Simulation summary

Q: What does HSE06 on r2SCAN geometries give for an H atom (neighbours Zn at 1.57 Å (which has 2 O), In at 2.08 Å (4 O); nearest O at 2.75 and 2.81 Å) at an O vacancy holding one H (charge 0; as H on metal; the missing O was bonded to 1 In and 2 Zn; nearest metals Zn at 1.8 Å, In at 1.9 Å, Zn at 2.1 Å, Zn at 2.5 Å and Zn at 3.2 Å) in amorphous InGaZnO4 of low density (5.24 g/cm³) (remark: not checked against measurements; a learned potential made the glass; this form is never the stable one in HSE06)?
A: The isotropic ¹H hyperfine coupling is 3.9 MHz, the principal ¹H hyperfine value (smallest in size) is 3.0 MHz, the principal ¹H hyperfine value (middle in size) is 3.4 MHz and the principal ¹H hyperfine value (largest in size) is 5.2 MHz.